## wurtzite-derived ZnSiN2
PBEsol results
d_max from N to its first coordination shell: 1.756 Å

## In4GaAlN6 (Cm), under uniaxial strain of -1% in the [001] direction
PBEsol results
d_max from N to its first coordination shell: 2.169 Å
average lateral strain: 0.333 %

## BN (Fmm2), under biaxial strain of +1.5% in the (010) plane
rev-vdW-DF2 results
d_max from N to its first coordination shell: 1.471 Å
relative change in the (010) interplanar spacing: 0.109 %

## Si5GeN8 (Pm), +1.2% uniaxial strain along [010]
PBEsol results
d_max from N to its first coordination shell: 1.835 Å
average lateral strain: -0.232 %

## Sc4AlInN6 (C2/m), under uniaxial strain of -0.5% in the [010] direction
PBEsol results
d_max from N to its first coordination shell: 2.398 Å
average lateral strain: 0.105 %

## NbVN2 (Pmm2), +0.8% biaxial strain in the (001) plane
PBE results
d_max from N to its first coordination shell: 2.195 Å
relative change in the (001) interplanar spacing: -0.420 %

## Ti4VCN4 (Immm), under biaxial strain of +0.8% in the (001) plane
r2SCAN results
d_max from N to its first coordination shell: 2.153 Å
relative change in the (001) interplanar spacing: -0.463 %

## Nb3W3C2N4 (Cm), +1.5% biaxial strain in the (001) plane
r2SCAN results
d_max from N to its first coordination shell: 2.280 Å
relative change in the (001) interplanar spacing: -0.921 %

## ZrTi5N6 (C2/m), under uniaxial strain of -1.2% in the [100] direction
PBE results
d_max from N to its first coordination shell: 2.220 Å
average lateral strain: 0.308 %

## Hf2Ti3Mo3N8 (Pm), at 10 GPa
PBE results
d_max from N to its first coordination shell: 2.437 Å
relative volume variation: -3.521 %

## TaNb4N5 (Amm2), -0.8% biaxial strain in the (001) plane
r2SCAN results
d_max from N to its first coordination shell: 2.247 Å
relative change in the (001) interplanar spacing: 0.487 %

## Ca2VN3 (C2/c), external pressure of 4 GPa
PBEsol results
d_max from N to its first coordination shell: 1.850 Å
relative volume variation: -3.562 %

## Hf3Nb5N8 (Fmm2), under biaxial strain of -3% in the (001) plane
PBEsol results
d_max from N to its first coordination shell: 2.220 Å
relative change in the (001) interplanar spacing: 2.031 %

## Hf3Zr2N5 (C2/m), -2% uniaxial strain along [100]
r2SCAN results
d_max from N to its first coordination shell: 2.350 Å
average lateral strain: 0.597 %

## In2Ga2N3As (Pm), +1.5% uniaxial strain along [100]
PBE results
d_max from N to its first coordination shell: 2.301 Å

## GaAlN2 (Cm), under biaxial strain of -2.4% in the (100) plane
PBE results
d_max from N to its first coordination shell: 1.962 Å
relative change in the (100) interplanar spacing: 1.158 %